[r²SCAN] V (Im-3m), (11-20) surface, 10.7 Å film: density of states within about 0.2 eV of the Fermi level = 1.539 states/eV per atom
[GGA-PBEsol] Sr-Al-Sn compound Sr3Al2Sn4 (C2/m), (010) face, 4.5-Å-thick slab: density of states within about 0.2 eV of the Fermi level = 0.671 states/eV per atom